Relaxed structures from a DFT study of interstitial H in amorphous InGaZnO4 of low density (5.53 g/cm³)

They can include metastable forms and reference structures, such as a clean host or a free molecule. Learned potentials proposed many of the starting structures, and made any amorphous part.

A periodic cell (Ga24HIn24O96Zn24, charge +1), relaxed in r2SCAN:
169
Lattice="13.0894 0 0 0 13.0894 0 0 0 13.0894" pbc="T T T"
In 1.129 0.246 0.082
O 7.687 2.299 0.129
Ga 9.47 2.506 0.071
O 7.99 9.573 0.144
Ga 4.057 0.826 0.203
Zn 3.627 4.106 0.223
O 9.766 6.952 0.232
O 9.727 4.35 0.266
In 9.733 10.809 0.332
O 11.612 12.012 0.323
In 12.997 10.311 0.527
O 4.674 2.462 0.812
O 1.802 3.577 0.772
Zn 11.477 7.605 0.805
O 4.294 10.477 0.834
O 5.349 7.983 0.949
O 12.994 6.203 0.951
Zn 5.822 11.685 1.092
O 1.506 8.945 1.323
Ga 6.462 2.128 1.379
Zn 2.592 10.992 1.421
O 2.949 0.04 1.466
O 10.412 1.864 1.511
O 11.243 9.478 1.502
Zn 7.243 8.61 1.568
O 0.133 1.115 1.655
O 4.177 5.269 1.911
In 9.289 5.708 1.933
Ga 5.572 6.462 1.987
O 9.268 12.065 1.973
O 6.176 0.389 2.088
Ga 1.015 2.632 2.14
O 7.411 6.65 2.068
O 0.827 11.473 2.06
In 11.214 0.023 2.18
Zn 4.705 9.311 2.417
O 6.567 10.431 2.425
O 12.707 3.693 2.759
Ga 11 2.898 2.918
O 6.153 3.223 2.877
Zn 4.17 3.489 2.858
O 10.976 6.851 2.931
In 12.881 5.754 2.985
Ga 8.079 11.296 3.104
Zn 1.648 8.665 3.23
Zn 2.713 0.4 3.353
O 2.422 2.38 3.37
O 9.845 4.242 3.367
O 3.128 9.93 3.364
O 1.512 6.766 3.637
O 4.888 7.439 3.556
In 11.142 9.706 3.556
O 9.033 9.836 3.653
O 11.666 11.726 3.748
Zn 3.325 6.168 3.767
Ga 0.383 11.465 3.802
Ga 5.898 0.219 3.854
O 11.286 1.381 3.946
O 0.309 9.658 4.423
O 4.264 12.774 4.395
O 7.366 12.33 4.521
Ga 6.602 3.236 4.632
O 3.76 4.399 4.633
O 1.647 12.403 4.713
Ga 10.923 6.776 4.837
O 7.546 7.698 4.928
O 8.257 2.495 5.001
Ga 5.787 8.126 5.028
O 12.427 5.759 5.108
In 3.534 10.913 5.113
O 5.864 1.597 5.194
Zn 2.294 3.176 5.184
Ga 8.83 8.939 5.245
O 10.681 8.557 5.284
O 5.372 9.877 5.43
In 9.448 4.044 5.559
O 6.353 4.744 5.584
O 9.479 6.051 5.615
Ga 11.327 1.241 5.768
Zn 1.163 6.32 5.767
In 7.989 0.724 6.016
O 3.061 6.626 5.989
Ga 4.552 5.346 6.132
O 11.059 3.04 6.199
Zn 6.739 10.97 6.228
Ga 0.734 9.6 6.295
O 9.925 0.261 6.473
O 2.678 1.795 6.541
O 1.251 4.273 6.548
O 5.506 7.025 6.537
O 2.584 9.636 6.542
In 4.514 0.822 6.615
In 7.543 6.24 6.586
O 8.28 9.971 6.609
O 12.812 1.128 6.823
O 0.369 7.885 6.792
In 1.369 13.009 6.758
O 3.407 12.157 6.948
O 13.085 11.132 7.022
Zn 3.784 8.05 7.065
O 6.447 12.718 7.083
In 12.434 4.042 7.267
O 8.595 4.491 7.604
O 4.172 4.523 7.698
Zn 2.491 3.503 7.829
O 11.641 5.819 8.078
O 8.432 7.306 8.111
Ga 12.274 7.546 8.09
Zn 8.893 9.18 8.277
Zn 9.609 0.195 8.423
O 4.702 9.128 8.437
O 8.069 1.412 8.503
O 11.068 8.895 8.521
In 3.433 10.752 8.461
In 11.54 11.077 8.46
O 5.01 1.396 8.675
H 3.221 6.014 8.658
O 9.425 11.238 8.725
Ga 6.555 0.388 8.833
O 1.403 0.109 8.925
Zn 12.818 1.185 8.935
In 9.686 5.883 8.878
O 12.277 3.025 9.131
Zn 8.086 3.335 9.109
Zn 4.855 3.447 9.172
O 11.287 0.043 9.277
O 2.698 6.464 9.356
O 1.757 10.059 9.382
O 2.95 3.06 9.611
O 0.083 7.499 9.766
O 6.483 4.027 9.937
Zn 1.918 8.281 9.892
Ga 5.784 8.712 9.881
In 3.025 1.068 9.958
O 7.614 9.127 10.025
O 3.716 12.143 10.057
O 6.658 12.151 10.059
O 9.63 4.253 10.317
O 5.328 7.002 10.413
O 12.23 10.796 10.424
Zn 0.21 5.774 10.543
In 1.048 11.661 10.529
Ga 11.249 3.307 10.64
In 8.436 11.052 10.553
O 10.213 6.919 10.693
In 11.578 8.747 10.698
Ga 6.219 5.464 11.04
Ga 3.501 6.321 11.073
Ga 5.161 11.739 11.123
O 5.229 9.916 11.191
O 0.113 0.403 11.321
O 12.232 4.58 11.546
O 9.925 9.675 11.52
In 11.185 12.985 11.465
O 10.54 1.97 11.691
O 7.777 6.117 11.717
O 2.936 8.043 11.681
O 1.735 5.739 11.842
In 8.533 8.108 11.81
O 4.561 5.05 11.902
Ga 9.612 5.515 11.922
O 9.259 12.316 11.918
O 2.778 1.083 12.02
O 12.677 8.506 12.45
O 1.471 11.308 12.551
O 5.363 12.771 12.616
Zn 4.352 9.011 12.661
Zn 0.441 4.548 12.972
In 1.351 7.459 13.044

A periodic cell (Ga24HIn24O96Zn24, charge +1), relaxed in HSE06:
169
Lattice="13.0894 0 0 0 13.0894 0 0 0 13.0894" pbc="T T T"
In 1.124 0.239 0.081
Ga 9.466 2.508 0.075
O 8.025 9.549 0.149
Ga 4.044 0.824 0.192
O 7.691 2.292 0.165
Zn 3.653 4.11 0.229
O 9.711 4.35 0.248
O 9.763 6.938 0.218
In 9.728 10.81 0.324
O 11.595 12.005 0.326
In 12.98 10.314 0.543
O 4.679 2.451 0.792
O 1.818 3.575 0.773
Zn 11.462 7.6 0.825
O 4.284 10.48 0.846
O 13.009 6.212 0.957
O 5.352 7.99 0.965
Zn 5.799 11.697 1.101
O 1.487 8.956 1.328
Ga 6.446 2.117 1.389
Zn 2.574 10.987 1.411
O 2.942 0.041 1.46
O 10.433 1.862 1.494
O 11.241 9.48 1.525
O 0.141 1.117 1.64
Zn 7.242 8.606 1.561
O 4.198 5.266 1.917
In 9.28 5.685 1.916
Ga 5.577 6.469 1.995
O 9.275 12.056 1.968
O 6.166 0.383 2.103
Ga 1.022 2.631 2.13
O 7.413 6.629 2.06
O 0.815 11.472 2.066
In 11.21 0.024 2.171
Zn 4.7 9.32 2.424
O 6.572 10.434 2.417
O 12.713 3.697 2.74
Ga 11.013 2.896 2.901
O 6.128 3.187 2.903
Zn 4.16 3.506 2.883
O 10.963 6.793 2.893
In 12.892 5.751 2.978
Ga 8.069 11.312 3.095
Zn 1.631 8.676 3.234
O 9.826 4.21 3.345
Zn 2.711 0.398 3.353
O 2.412 2.38 3.374
O 3.125 9.926 3.382
O 1.514 6.769 3.629
O 4.898 7.439 3.561
In 11.118 9.754 3.561
O 9.026 9.873 3.675
O 11.672 11.744 3.745
Zn 3.328 6.185 3.789
Ga 0.386 11.469 3.808
Ga 5.886 0.22 3.866
O 11.287 1.381 3.93
O 0.303 9.673 4.436
O 4.257 12.76 4.391
O 7.364 12.342 4.514
Ga 6.581 3.228 4.655
O 3.746 4.409 4.652
O 1.639 12.405 4.725
Ga 10.903 6.761 4.791
O 7.546 7.697 4.928
O 8.232 2.501 5.037
Ga 5.792 8.121 5.033
O 12.426 5.786 5.077
In 3.536 10.91 5.118
O 5.846 1.586 5.209
Zn 2.285 3.172 5.193
O 10.668 8.54 5.229
Ga 8.826 8.937 5.236
O 5.368 9.869 5.436
In 9.462 4.026 5.543
O 6.337 4.735 5.605
O 9.466 6.025 5.568
Ga 11.335 1.244 5.749
Zn 1.157 6.331 5.769
In 7.988 0.715 6.008
O 3.064 6.64 5.991
O 11.093 3.051 6.159
Ga 4.542 5.353 6.15
Zn 6.74 10.959 6.239
Ga 0.735 9.604 6.3
O 9.922 0.288 6.458
O 2.679 1.787 6.544
O 5.514 7.022 6.536
In 4.511 0.819 6.631
O 1.228 4.268 6.566
In 7.553 6.224 6.567
O 2.582 9.652 6.55
O 8.275 9.947 6.61
O 12.805 1.094 6.815
O 0.372 7.893 6.807
In 1.371 13 6.767
O 3.407 12.16 6.947
O 13.081 11.118 7.046
Zn 3.796 8.071 7.061
O 6.466 12.716 7.081
In 12.422 4.039 7.283
O 8.624 4.488 7.591
O 4.153 4.538 7.712
Zn 2.496 3.492 7.828
O 11.64 5.819 8.07
O 8.434 7.276 8.092
Ga 12.279 7.541 8.098
Zn 8.893 9.151 8.272
Zn 9.625 0.191 8.405
O 4.709 9.154 8.443
O 8.084 1.411 8.506
O 11.064 8.876 8.523
In 3.443 10.771 8.47
In 11.535 11.054 8.467
O 5.04 1.405 8.651
H 3.199 6.013 8.694
O 9.437 11.231 8.705
Ga 6.573 0.393 8.825
O 1.399 0.097 8.937
Zn 12.794 1.163 8.916
In 9.693 5.879 8.87
O 12.248 3.005 9.116
Zn 8.086 3.341 9.092
Zn 4.859 3.438 9.161
O 11.283 0.015 9.297
O 2.691 6.472 9.39
O 1.803 10.087 9.427
O 2.958 3.026 9.605
O 0.081 7.5 9.774
O 6.485 4.049 9.92
Zn 1.907 8.302 9.925
Ga 5.788 8.731 9.884
In 3.015 1.052 9.961
O 7.62 9.13 10.021
O 3.791 12.179 10.014
O 6.702 12.171 10.064
O 9.643 4.269 10.315
O 5.324 7.027 10.423
O 12.239 10.746 10.398
Zn 0.268 5.768 10.542
In 8.464 11.048 10.526
In 1.007 11.656 10.538
Ga 11.256 3.318 10.642
O 10.203 6.919 10.682
In 11.571 8.727 10.705
Ga 6.215 5.481 11.024
Ga 3.509 6.349 11.097
Ga 5.2 11.76 11.11
O 5.25 9.938 11.194
O 0.091 0.379 11.336
O 12.289 4.556 11.521
O 9.926 9.675 11.508
In 11.167 13.015 11.481
O 10.531 1.984 11.687
O 7.768 6.136 11.703
O 2.934 8.06 11.707
In 8.546 8.111 11.804
O 4.569 5.07 11.9
Ga 9.585 5.52 11.911
O 1.751 5.77 11.871
O 9.268 12.298 11.904
O 2.761 1.054 12.012
O 12.661 8.515 12.462
O 1.439 11.309 12.554
O 5.354 12.774 12.614
Zn 4.369 9.03 12.662
Zn 0.462 4.564 12.981
In 1.334 7.482 13.051

A periodic cell (Ga24HIn24O96Zn24, charge +1), relaxed in r2SCAN:
169
Lattice="13.0894 0 0 0 13.0894 0 0 0 13.0894" pbc="T T T"
In 1.128 0.246 0.064
O 7.694 2.251 0.098
Ga 9.473 2.489 0.084
Zn 3.676 4.133 0.137
Ga 4.05 0.836 0.183
O 9.808 6.929 0.228
O 8.046 9.548 0.202
O 9.692 4.336 0.27
O 11.631 12.027 0.332
In 9.752 10.82 0.352
In 13.005 10.317 0.536
O 1.852 3.651 0.744
O 4.678 2.484 0.774
Zn 11.509 7.616 0.79
O 4.287 10.507 0.851
O 13.062 6.229 0.958
O 5.403 8.034 1.083
Zn 5.817 11.71 1.069
Ga 6.466 2.111 1.344
O 1.479 8.94 1.353
Zn 2.587 11.005 1.435
O 2.937 0.068 1.451
O 10.416 1.861 1.532
O 11.254 9.481 1.502
O 0.142 1.164 1.609
Zn 7.318 8.644 1.67
O 4.248 5.283 1.859
In 9.319 5.697 1.935
O 9.289 12.063 1.999
O 6.16 0.393 2.075
Ga 1.058 2.661 2.083
Ga 5.64 6.498 2.087
O 0.823 11.497 2.066
In 11.23 0.028 2.187
O 7.471 6.669 2.154
O 6.556 10.479 2.423
Zn 4.741 9.383 2.466
O 12.757 3.712 2.741
O 6.163 3.215 2.832
Zn 4.186 3.453 2.796
Ga 11.061 2.894 2.915
O 10.995 6.872 2.908
In 12.885 5.772 2.976
Ga 8.082 11.298 3.108
Zn 2.7 0.396 3.349
O 2.454 2.394 3.325
Zn 1.645 8.694 3.253
O 9.906 4.236 3.36
O 3.136 9.932 3.376
Zn 3.278 6.087 3.455
In 11.106 9.695 3.556
O 8.97 9.759 3.594
O 1.537 6.779 3.742
O 4.822 7.36 3.663
O 11.639 11.714 3.746
Ga 5.886 0.19 3.842
Ga 0.359 11.463 3.807
O 11.36 1.389 3.957
O 0.275 9.655 4.412
O 4.248 12.761 4.368
O 3.673 4.484 4.546
O 7.37 12.328 4.509
Ga 6.658 3.189 4.573
O 1.62 12.413 4.704
Ga 10.889 6.781 4.811
O 8.301 2.463 4.974
O 7.398 7.745 5.043
Zn 2.261 3.182 5.141
O 12.391 5.758 5.076
In 3.505 10.922 5.139
O 5.872 1.587 5.163
Ga 5.618 8.114 5.168
Ga 8.756 8.93 5.234
O 10.614 8.548 5.275
O 6.404 4.758 5.42
O 5.348 9.9 5.442
In 9.465 4.042 5.535
O 9.396 6.051 5.484
Zn 1.079 6.38 5.725
Ga 11.349 1.251 5.785
In 8.01 0.691 5.991
Ga 4.607 5.164 6.039
O 11.049 3.042 6.232
Ga 0.713 9.634 6.298
Zn 6.71 10.948 6.279
O 2.633 1.738 6.44
O 9.945 0.265 6.476
O 2.888 6.365 6.546
O 2.527 9.69 6.538
In 4.518 0.875 6.619
O 1.233 4.212 6.562
In 7.53 6.209 6.562
O 5.393 6.862 6.596
O 8.313 10.023 6.595
O 0.273 7.915 6.737
In 1.363 13.001 6.757
O 12.816 1.15 6.862
O 13.037 11.167 7.002
O 3.433 12.19 6.962
O 6.465 12.727 7.07
O 4.347 3.954 7.347
In 12.434 4.014 7.315
H 2.59 5.898 7.345
O 8.583 4.5 7.572
Zn 2.503 3.342 7.771
Zn 4.065 7.5 7.923
O 11.587 5.824 8.03
Ga 12.197 7.565 8.048
O 8.411 7.311 8.071
Zn 8.906 9.193 8.256
Zn 9.613 0.248 8.43
In 3.418 10.665 8.372
In 11.518 11.13 8.445
O 8.057 1.427 8.513
O 11.021 8.931 8.508
O 4.888 9.205 8.463
O 5.006 1.335 8.711
O 9.418 11.296 8.726
Ga 6.569 0.357 8.827
O 1.422 0.119 8.922
In 9.649 5.895 8.883
Zn 12.85 1.194 8.991
Zn 8.074 3.34 9.086
Zn 4.872 3.416 9.138
O 12.303 3.043 9.188
O 2.857 6.737 9.245
O 11.282 0.089 9.29
O 1.748 10.056 9.38
O 2.974 3.039 9.573
O 0.01 7.516 9.717
In 3.075 1.029 9.941
O 6.473 4.083 9.879
Zn 1.858 8.274 9.853
Ga 5.896 8.797 9.955
O 7.721 9.143 10.043
O 3.695 12.061 10.049
O 6.664 12.127 10.058
O 9.615 4.25 10.305
O 5.406 7.053 10.315
O 12.236 10.833 10.4
In 1.083 11.663 10.517
Zn 0.061 5.831 10.556
In 8.468 11.081 10.565
Ga 11.232 3.308 10.662
O 10.215 6.92 10.687
In 11.583 8.793 10.679
Ga 6.227 5.514 10.998
Ga 3.478 6.386 10.96
Ga 5.154 11.729 11.115
O 0.122 0.409 11.3
O 5.367 9.926 11.318
In 11.199 12.983 11.466
O 12.154 4.616 11.6
O 9.958 9.699 11.552
O 10.547 1.967 11.709
O 1.68 5.795 11.715
O 7.782 6.129 11.729
O 4.538 5.118 11.814
O 3.009 8.056 11.767
In 8.581 8.114 11.849
Ga 9.62 5.505 11.922
O 9.272 12.333 11.946
O 2.779 1.089 11.994
O 12.694 8.517 12.428
O 1.468 11.308 12.55
O 5.358 12.794 12.591
Zn 4.405 9.005 12.733
Zn 0.479 4.591 12.926
In 1.385 7.493 13.013

A periodic cell (Ga24HIn24O96Zn24, charge +1), relaxed in HSE06:
169
Lattice="13.0894 0 0 0 13.0894 0 0 0 13.0894" pbc="T T T"
In 1.15 0.26 0.013
O 7.692 2.201 0.119
Ga 9.457 2.464 0.114
Zn 3.751 4.241 0.122
Ga 4.044 0.903 0.163
O 9.81 6.884 0.208
O 8.136 9.497 0.224
O 9.611 4.316 0.265
O 11.648 12.021 0.336
In 9.775 10.82 0.357
In 12.984 10.329 0.581
O 4.684 2.549 0.744
O 1.881 3.728 0.723
Zn 11.489 7.614 0.793
O 4.283 10.546 0.858
O 13.085 6.279 0.952
Zn 5.777 11.788 1.072
O 5.448 8.082 1.25
O 2.91 0.095 1.376
Ga 6.455 2.134 1.356
O 1.428 8.988 1.37
Zn 2.554 10.994 1.37
O 0.142 1.212 1.513
O 10.433 1.843 1.538
O 11.25 9.47 1.552
Zn 7.352 8.637 1.685
O 4.296 5.285 1.844
In 9.296 5.632 1.934
O 6.067 0.44 2.049
Ga 1.069 2.691 2.023
O 9.343 12.046 1.997
O 0.832 11.523 2.098
In 11.262 0.021 2.185
Ga 5.667 6.501 2.192
O 7.499 6.638 2.172
O 6.584 10.529 2.371
Zn 4.782 9.508 2.499
O 12.76 3.732 2.712
Zn 4.189 3.438 2.784
Ga 11.09 2.875 2.914
O 6.169 3.186 2.873
O 10.94 6.783 2.862
In 12.878 5.789 2.962
Ga 8.074 11.352 3.084
Zn 2.66 0.355 3.295
O 2.418 2.356 3.285
Zn 1.652 8.655 3.256
O 9.863 4.144 3.36
O 3.159 9.837 3.433
Zn 3.265 6.027 3.456
In 11.04 9.73 3.587
O 1.533 6.74 3.707
O 8.933 9.838 3.672
Ga 5.818 0.195 3.821
O 4.837 7.187 3.785
Ga 0.366 11.421 3.833
O 11.653 11.702 3.753
O 11.41 1.367 3.949
O 4.205 12.616 4.17
O 0.267 9.618 4.45
O 7.385 12.467 4.372
O 3.653 4.405 4.524
Ga 6.572 3.13 4.645
Ga 10.792 6.751 4.749
O 1.603 12.39 4.732
O 5.684 1.561 5.139
O 8.176 2.385 5.141
Zn 2.245 3.122 5.115
O 12.379 5.891 5.051
O 7.37 7.747 5.074
In 3.527 10.908 5.143
Ga 5.573 8.063 5.225
O 10.533 8.515 5.252
Ga 8.668 8.988 5.28
O 6.348 4.735 5.435
O 9.345 5.951 5.422
In 9.416 3.947 5.53
O 5.321 9.84 5.505
Zn 1.085 6.292 5.736
Ga 11.377 1.233 5.778
In 8.029 0.497 5.976
Ga 4.544 5.155 6.034
O 11.07 3.034 6.167
Ga 0.72 9.645 6.299
O 2.918 6.301 6.373
O 9.975 0.267 6.495
O 2.606 1.725 6.457
O 1.153 4.184 6.535
In 7.537 6.158 6.528
O 2.515 9.77 6.59
In 4.509 0.941 6.716
O 5.427 6.824 6.682
O 8.223 9.998 6.698
In 1.377 12.998 6.757
O 12.811 1.118 6.895
Zn 6.442 10.635 6.877
O 3.495 12.216 6.948
O 0.447 7.934 6.984
O 13.021 11.158 7.002
O 6.492 12.663 7.127
O 4.34 3.901 7.321
In 12.394 3.959 7.346
H 2.812 6.291 7.338
O 8.58 4.463 7.569
Zn 2.475 3.398 7.738
O 11.494 5.793 7.941
Ga 12.049 7.534 7.956
O 8.388 7.253 8.06
Zn 4.641 7.429 8.305
Zn 8.941 9.12 8.267
O 10.971 8.942 8.448
O 5.231 9.517 8.399
In 3.474 10.701 8.375
In 11.497 11.176 8.405
Zn 9.642 0.327 8.453
O 8.064 1.429 8.629
O 9.438 11.372 8.701
O 5.03 1.332 8.762
O 1.449 0.054 8.92
Ga 6.595 0.346 8.856
In 9.601 5.852 8.889
Zn 12.879 1.157 9.047
Zn 1.616 8.171 8.98
Zn 8.014 3.34 9.087
Zn 4.83 3.43 9.145
O 2.984 6.836 9.141
O 12.266 3.018 9.21
O 11.287 0.097 9.341
O 1.934 9.953 9.45
O 2.936 3.016 9.535
O 12.983 7.477 9.62
O 6.429 4.168 9.83
In 3.061 1.022 9.935
Ga 6.058 8.996 9.996
O 5.581 7.209 10.053
O 7.868 9.207 10.069
O 3.726 12.071 10.057
O 6.698 12.104 10.078
O 9.586 4.244 10.325
O 12.32 10.765 10.265
In 8.568 11.143 10.546
In 1.128 11.568 10.499
Zn 12.948 5.878 10.58
In 11.619 8.815 10.642
Ga 11.2 3.302 10.684
O 10.227 6.899 10.666
Ga 6.189 5.633 10.897
Ga 3.25 6.431 10.948
Ga 5.177 11.762 11.135
O 0.143 0.356 11.261
O 5.423 9.963 11.392
In 11.221 13.028 11.502
O 12.102 4.595 11.64
O 1.542 5.88 11.607
O 10.036 9.731 11.557
O 10.543 1.966 11.739
O 4.487 5.237 11.666
O 7.745 6.191 11.684
Ga 9.557 5.49 11.92
In 8.68 8.124 11.852
O 2.778 1.134 11.965
O 3.158 7.913 12.036
O 9.316 12.344 11.971
O 12.664 8.55 12.426
O 1.437 11.303 12.551
O 5.345 12.858 12.571
Zn 4.502 8.986 12.82
Zn 0.486 4.647 12.916
In 1.364 7.575 12.993

A periodic cell (Ga24HIn24O96Zn24, charge -1), relaxed in r2SCAN:
169
Lattice="13.0894 0 0 0 13.0894 0 0 0 13.0894" pbc="T T T"
In 1.248 0.259 0.109
Ga 9.477 2.488 0.1
O 7.727 2.07 0.152
O 6.46 4.913 0.177
Ga 4.276 0.67 0.264
O 9.575 4.35 0.315
O 9.746 6.977 0.269
O 7.81 9.671 0.297
O 11.602 11.99 0.344
O 1.613 3.279 0.398
In 9.726 10.827 0.387
O 4.713 2.448 0.481
Ga 6.398 3.136 0.588
In 13.036 10.315 0.563
Zn 6.088 10.909 0.698
Zn 11.473 7.634 0.864
O 5.533 7.817 0.912
O 12.957 6.166 1.003
O 4.282 10.173 0.951
O 1.406 8.857 1.399
O 10.459 1.88 1.529
Ga 5.822 6.106 1.498
O 11.225 9.501 1.523
Zn 2.693 11.005 1.538
O 3.041 13.08 1.467
O 0.14 1.033 1.682
Zn 7.272 8.526 1.889
Ga 1.036 2.592 2.028
In 9.347 5.715 2.005
O 9.243 12.057 2.026
O 0.87 11.469 2.057
In 11.237 0.027 2.193
O 4.288 5.38 2.171
O 7.497 6.615 2.275
Zn 4.663 9.152 2.581
O 6.553 10.318 2.55
H 6.093 2.148 2.69
O 6.092 3.149 2.74
O 12.783 3.698 2.698
Zn 3.928 3.617 2.81
Ga 11.083 2.907 2.927
O 11.058 6.915 2.989
O 2.505 2.373 3.113
In 12.944 5.752 3.059
Ga 8.067 11.247 3.15
Zn 1.658 8.66 3.305
Zn 2.788 0.478 3.432
O 9.996 4.283 3.403
O 3.042 10.027 3.403
Ga 5.825 0.158 3.479
O 9.033 9.748 3.634
In 11.161 9.671 3.595
O 11.669 11.715 3.73
Zn 3.472 6.264 3.756
O 1.568 6.761 3.761
Ga 0.399 11.474 3.79
O 4.757 7.726 3.869
O 11.284 1.405 3.99
O 0.25 9.67 4.433
O 7.315 12.282 4.51
O 4.307 12.766 4.469
Ga 6.516 3.296 4.618
O 3.693 4.408 4.722
O 1.629 12.43 4.71
O 8.225 2.623 4.885
Ga 10.948 6.776 4.898
O 7.4 7.849 5.142
O 5.869 1.668 5.186
O 12.444 5.733 5.177
In 3.51 10.92 5.184
Ga 8.812 8.961 5.297
Ga 5.618 8.231 5.384
O 10.661 8.55 5.352
O 6.339 4.857 5.471
O 9.386 6.082 5.47
In 9.443 4.078 5.59
In 7.893 0.787 5.797
Ga 11.287 1.312 5.816
O 5.315 9.993 5.786
Zn 1.202 6.398 5.864
Zn 2.609 3.436 6.017
Ga 4.582 5.353 6.156
O 3.087 6.603 6.204
Zn 6.802 11.084 6.237
O 11.074 3.12 6.266
Ga 0.665 9.645 6.32
O 2.654 1.626 6.443
O 9.794 0.447 6.502
In 4.527 0.778 6.525
In 7.557 6.277 6.615
O 2.478 9.678 6.571
O 8.395 10.133 6.602
In 1.357 13.031 6.75
O 5.519 6.952 6.814
O 0.239 7.93 6.779
O 12.75 1.103 6.863
O 13.008 11.179 7.045
O 3.394 12.153 7.034
O 1.28 4.544 7.062
O 6.492 12.843 7.098
In 12.4 4.166 7.371
O 4.15 4.191 7.534
O 8.513 4.556 7.639
Zn 3.766 7.521 7.748
O 11.458 5.919 8.043
O 8.495 7.404 8.092
Ga 12.136 7.629 8.083
Zn 8.882 9.284 8.286
In 3.344 10.615 8.4
Zn 9.524 0.303 8.453
In 11.49 11.191 8.489
Zn 2.499 4.642 8.62
O 10.995 9.028 8.566
O 4.928 1.387 8.72
O 4.605 9.003 8.696
O 8.02 1.484 8.774
O 9.373 11.336 8.8
O 1.361 0.154 8.938
Ga 6.521 0.434 8.863
Zn 12.793 1.244 8.909
In 9.558 5.941 9.022
O 12.268 3.081 9.211
Zn 4.873 3.428 9.191
Zn 8.02 3.398 9.226
O 11.238 0.138 9.296
O 2.799 6.53 9.264
O 1.683 10.009 9.439
O 13.058 7.6 9.727
In 3.033 1.081 9.843
O 2.976 3.173 9.912
Zn 1.816 8.201 9.932
O 6.552 12.133 10.046
O 6.42 4.034 10.109
Ga 5.771 8.665 10.077
O 7.587 9.151 10.099
O 3.596 12.062 10.079
O 9.574 4.217 10.319
O 12.17 10.921 10.486
In 8.356 11.096 10.596
In 1.096 11.672 10.551
Ga 11.164 3.263 10.66
Zn 12.653 6.026 10.725
O 10.569 6.811 10.732
In 11.527 8.87 10.729
O 5.336 7.005 10.782
Ga 3.38 6.281 11.042
Ga 5.064 11.679 11.103
O 0.18 0.411 11.385
Ga 6.186 5.39 11.383
O 7.973 6.214 11.352
O 5.284 9.889 11.399
In 11.233 12.952 11.483
O 9.822 9.618 11.639
O 10.532 1.919 11.73
O 11.887 4.596 11.729
O 4.244 4.862 11.736
O 1.394 5.804 11.677
O 2.871 7.975 11.747
O 9.273 12.294 11.947
O 3.007 1.121 11.995
Ga 9.719 5.534 11.966
In 8.376 8.148 11.984
Zn 3.211 3.271 12.246
O 12.64 8.529 12.462
O 1.517 11.306 12.571
Zn 4.351 8.755 12.734
O 5.439 12.467 12.73
Zn 0.341 4.549 12.918
In 1.284 7.416 13.065
